| crystal | space group | functional | remark | total energy with respect to the NaCl-type structure [meV per atom] |
|---|---|---|---|---|
| MgO | F-43m, cubic | rSCAN | - | 152.4 |
| orthorhombic GeTe | - | r2SCAN+rVV10 | doubtful: it includes the strain energy of another functional's geometry | -4.93 |